First-principles data

Crystal; Case; Functional; Remark; Result
O-vacancy defect near the interface of an amorphous Al2O3 film on amorphous In3GaZn2O8; 0.4 Å into the amorphous In3GaZn2O8 from interface 1, total charge +2, reaction: H in the O vacancy + H on a nearby anion → the vacancy + H2; HISS; "one path at one site in one model; not checked against measurements"; "forward energy barrier 1.27 eV; reverse activation energy 0.60 eV; ΔE_rxn 0.67 eV"
near-interface N dangling bond with three Ga back bonds for Si3N4 on polar-oriented GaN; 0.8 Å into the GaN from interface 2, the N face, (000-1), of GaN against Si3N4, total charge 0, reaction: N• + H2 → N-H + H; HISS; "one path at one site in one model; the released atom ends up bonded, not free; the reactants have a lower arrangement; not checked against measurements"; forward energy barrier 0.33 eV
regular near-interface Si–Si bond in SiO2/Si0.5Ge0.5(001) (Si0.5Ge0.5 pseudomorphic to Si); 1.6 Å into the Si0.5Ge0.5 from interface 1, total charge +1, reaction: Si-H-Si → Si-Si + H on a nearby anion; HISS; "one path at one site in one model; not checked against measurements"; forward energy barrier 1.77 eV
SiO2 on (001) silicon; Si dangling bond (backed by three Si, a model of the Pb1 centre) near the interface, 0.6 Å into the Si from interface 2, total charge 0, reaction: Si• + H2 → Si-H + H; r²SCAN+rVV10; "one path at one site in one model; the same calculation in HSE06 missed its lab check"; forward energy barrier 1.02 eV
regular O atom near the interface of amorphous Al2O3 on ZnO(11-20); 1.7 Å into the amorphous Al2O3 from interface 1, total charge +1, reaction: O-H → H on another O, sought towards the channel's middle; hybrid DFT (HSE06); "one path at one site in one model; not checked against measurements"; "forward energy barrier 0.21 eV; reverse activation energy 0.09 eV; ΔE_rxn 0.11 eV"
O-vacancy defect near the interface of an amorphous SiO2 film on amorphous InGaZnO4; 2.2 Å into the amorphous InGaZnO4 from interface 2, total charge 0, reaction: the O vacancy + H2 → 2 H on its cations; HISS; "one path at one site in one model; not checked against measurements"; forward energy barrier 0.92 eV
DB_Si (Ge2O back-bond configuration) near the Si0.75Ge0.25(001)/SiO2/HfO2 interface (Si0.75Ge0.25 at the in-plane lattice constant of Si); 0.4 Å into the Si0.75Ge0.25 from interface 4, the lower (001) face of Si0.75Ge0.25 against SiO2, total charge 0, reaction: Si-H → bare Si + H in a nearby bond; RPBE; "one path at one site in one model; the bonds that change differ from those named; the same calculation in HSE06 missed its lab check"; "forward energy barrier 2.58 eV; reverse activation energy 1.07 eV; ΔE_rxn 1.51 eV"
O vacancy near the interface of HfO2/SiO2 on the (001) surface of Si; 1.1 Å into the amorphous SiO2 from interface 1, the upper (001) face of Si against SiO2, total charge 0, reaction: Si-Si + HF → Si-F + H-Si; r²SCAN+rVV10; "one path at one site in one model; may include a change elsewhere in the stack; not checked against measurements"; "forward energy barrier 0.89 eV; reverse activation energy 3.37 eV; ΔE_rxn -2.49 eV"
a regular Ge-Ge bond near the interface of GeO2 on Ge(001); 1.1 Å into the Ge from interface 1, total charge 0, reaction: Ge-Ge + H2O → Ge-OH + H-Ge; hybrid DFT (HSE06); "one path at one site in one model; not checked against measurements"; "forward energy barrier 2.74 eV; reverse activation energy 1.13 eV; ΔE_rxn 1.61 eV"
N(Si)2 dangling-bond defect near the Si(001)/Si2N2O interface; 4.7 Å into the amorphous Si2N2O from interface 2, total charge 0, reaction: N-H + H′2 → N-H′ + HH′; hybrid DFT (HSE06); "one path at one site in one model; not checked against measurements"; "forward energy barrier 2.75 eV; reverse activation energy 2.75 eV; ΔE_rxn 0.00 eV"
near-interface Si dangling bond with three C back-bonds at nitrided SiO2 on polar-face 4H-SiC; 0.7 Å into the 4H-SiC from interface 1, the Si face, (0001), of 4H-SiC against nitrided SiO2, total charge 0, reaction: Si-H + H2O → Si-OH + H2; HISS; "one path at one site in one model; not checked against measurements"; "forward energy barrier 1.44 eV; reverse activation energy 2.66 eV; ΔE_rxn -1.22 eV"
an N vacancy near the interface of SiO2 on the polar faces of GaN; 3.9 Å into the GaN from interface 1, the Ga face, (0001), of GaN against SiO2, total charge +2, reaction: H in the N vacancy → the vacancy + H on a nearby anion; hybrid DFT (HSE06); "one path at one site in one model; not checked against measurements"; "forward energy barrier 2.23 eV; reverse activation energy 1.33 eV; ΔE_rxn 0.89 eV"